r²SCAN+rVV10 predicts that Zr(NEtMe)4 adsorbed on hydroxylated bixbyite In2O3(111), with 3.4 bridging OH per nm² (coverage 0.56 per nm², intact) (remark: at best metastable, as a reacted form is lower in r2SCAN+rVV10; a bond of the surface opens) has a surface deformation energy of 1.01 eV, an E(adsorbate in adsorbed geometry) − E(relaxed free adsorbate) of 1.76 eV, an interaction energy between the deformed adsorbate and the deformed surface of -4.63 eV and a change in nonlocal dispersion energy on adsorption of -1.02 eV.
r²SCAN+rVV10 predicts that trisilylamine adsorbed on fluorinated rutile TiO2(110), with 5.2 terminal F and 5.2 bridging F per nm² (coverage 0.87 per nm², intact) (remark: the gap nearly closes, so it's sensitive to the cell and method; the surface is metastable, as it has a lower form; at best metastable, as a reacted form is lower in r2SCAN+rVV10) has a surface deformation energy of 0.01 eV, an E(adsorbate in adsorbed geometry) − E(relaxed free adsorbate) of 0.04 eV, an interaction energy between the deformed adsorbate and the deformed surface of -0.47 eV and a change in nonlocal dispersion energy on adsorption of -0.31 eV.
r²SCAN+rVV10 gives BCl3 adsorbed on bare diamond(100), with symmetric dimers (2×1) (coverage 0.99 per nm², intact) (remark: a lower magnetic state wasn't used; at best metastable, as a reacted form is lower in r2SCAN+rVV10) a surface deformation energy of 0.00 eV, an E(adsorbate in adsorbed geometry) − E(relaxed free adsorbate) of 0.00 eV, an interaction energy between the deformed adsorbate and the deformed surface of -0.42 eV, a change in nonlocal dispersion energy on adsorption of -0.32 eV, a change in vibrational zero-point energy (ZPE) due to adsorption of 0.01 eV and an ω_max of the adsorbate (harmonic) of 952 cm⁻¹.
r²SCAN+rVV10 gives Si(OEt)4 adsorbed on fluorinated β-Ga2O3(010), with 2.9 terminal F and 8.7 bridging F per nm² (coverage 0.73 per nm², intact) (remark: the surface is metastable, as it has a lower form) a surface deformation energy of 1.13 eV, an E(adsorbate in adsorbed geometry) − E(relaxed free adsorbate) of 1.72 eV, an interaction energy between the deformed adsorbate and the deformed surface of -5.32 eV and a change in nonlocal dispersion energy on adsorption of -0.84 eV.
r²SCAN+rVV10 predicts that Hf(NMe2)4 adsorbed on bare amorphous HfO2 (coverage 0.84 per nm², intact) (remark: one small patch, and a learned potential made the glass) has a surface deformation energy of 1.39 eV, an E(adsorbate in adsorbed geometry) − E(relaxed free adsorbate) of 2.41 eV, an interaction energy between the deformed adsorbate and the deformed surface of -7.64 eV and a change in nonlocal dispersion energy on adsorption of -0.98 eV.
r²SCAN+rVV10 predicts that OH adsorbed on the clean Au(111) surface (molecularly adsorbed at 0.86 per nm²) (remark: the real surface's reconstruction is left out) has a surface deformation energy of 0.36 eV, an E(adsorbate in adsorbed geometry) − E(relaxed free adsorbate) of 0.01 eV, an interaction energy between the deformed adsorbate and the deformed surface of -2.46 eV, a change in nonlocal dispersion energy on adsorption of -0.16 eV, a change in vibrational zero-point energy (ZPE) due to adsorption of 0.11 eV and an ω_max of the adsorbate (harmonic) of 3758 cm⁻¹.
r²SCAN+rVV10 gives SiH2Cl2 adsorbed on bare Ni(100) (coverage 1.04 per nm², intact) (remark: at best metastable, as a reacted form is lower in r2SCAN+rVV10) a surface deformation energy of 0.10 eV, an E(adsorbate in adsorbed geometry) − E(relaxed free adsorbate) of 0.03 eV, an interaction energy between the deformed adsorbate and the deformed surface of -0.87 eV, a change in nonlocal dispersion energy on adsorption of -0.41 eV, a change in vibrational zero-point energy (ZPE) due to adsorption of 0.00 eV and an ω_max of the adsorbate (harmonic) of 2259 cm⁻¹.
r²SCAN+rVV10 gives NH2 adsorbed on GaN(10-10), with one NH2 on each top Ga and one H on each top N (molecularly adsorbed at 1.01 per nm²) a surface deformation energy of 0.07 eV, an E(adsorbate in adsorbed geometry) − E(relaxed free adsorbate) of 0.00 eV, an interaction energy between the deformed adsorbate and the deformed surface of -0.50 eV, a change in nonlocal dispersion energy on adsorption of -0.12 eV, a change in vibrational zero-point energy (ZPE) due to adsorption of 0.09 eV and an ω_max of the adsorbate (harmonic) of 3472 cm⁻¹.
r²SCAN+rVV10 predicts that InMe3 adsorbed on α-quartz SiO2(0001) with 9.7 F per nm² (molecularly adsorbed at 0.70 per nm²) has a surface deformation energy of 0.02 eV, an E(adsorbate in adsorbed geometry) − E(relaxed free adsorbate) of 0.01 eV, an interaction energy between the deformed adsorbate and the deformed surface of -0.51 eV and a change in nonlocal dispersion energy on adsorption of -0.31 eV.
r²SCAN+rVV10 predicts that tBuNH2 adsorbed on bare monoclinic ZrO2(-111) (molecularly adsorbed at 0.75 per nm²) has a surface deformation energy of 0.30 eV, an E(adsorbate in adsorbed geometry) − E(relaxed free adsorbate) of 0.07 eV, an interaction energy between the deformed adsorbate and the deformed surface of -2.01 eV and a change in nonlocal dispersion energy on adsorption of -0.42 eV.
r²SCAN+rVV10 gives SiHCl3 adsorbed on hydroxylated hexagonal La2O3(0001) with 10.0 OH per nm² (molecularly adsorbed at 0.83 per nm²) (remark: one of several forms of this termination; the surface is metastable, as it has a lower form; at best metastable, as a reacted form is lower in r2SCAN+rVV10) a surface deformation energy of 1.71 eV, an E(adsorbate in adsorbed geometry) − E(relaxed free adsorbate) of 3.29 eV, an interaction energy between the deformed adsorbate and the deformed surface of -7.19 eV, a change in nonlocal dispersion energy on adsorption of -0.45 eV, a change in vibrational zero-point energy (ZPE) due to adsorption of 0.05 eV and an ω_max of the adsorbate (harmonic) of 2012 cm⁻¹.
r²SCAN+rVV10 predicts that Ru(EtCp)2 adsorbed on bare TiN(111), ending in Ti (molecularly adsorbed at 0.68 per nm²) (remark: the program warned about an electronic state; partly dissociated, with a bond stretched by over 18%; may include a change of the slab's magnetic state; the slab's magnetism is unchecked; the slab's magnetism is probably much exaggerated; at best metastable, as a reacted form is lower in r2SCAN+rVV10) has a surface deformation energy of 0.55 eV, an E(adsorbate in adsorbed geometry) − E(relaxed free adsorbate) of 12.27 eV, an interaction energy between the deformed adsorbate and the deformed surface of -18.58 eV and a change in nonlocal dispersion energy on adsorption of -1.37 eV.